rev-vdW-DF2//r2SCAN+rVV10 predicts that the reaction OctSH → C8H17S* + H* (by S-H scission; OctSH = 1-octanethiol) on amorphous HfO2 with 6.7 OH per nm² (2.39 nm² cell) (remark: r2SCAN+rVV10 missed its lab check on barriers; one patch of a glass that a learned potential made) has an activation barrier (from the adsorbed state) of 0.37 eV and a transition-state energy (relative to the separated reactants) of -0.90 eV.
rev-vdW-DF2//r2SCAN+rVV10 gives the reaction Mo(CO)6 → Mo(CO)5* + CO* at a full inhibitor layer of pyridine (bound by pyridine → C5H4N* + ½ H2; 4.5 per nm²) on TiN(100) (clean surface) (simulation cell cross-section 1.78 nm²) (remark: not checked against measurements; from a constrained structure, not a true saddle; its electronic state is in doubt; the inhibitors move aside, over an unknown barrier) an activation barrier (from the adsorbed state) of 4.54 eV.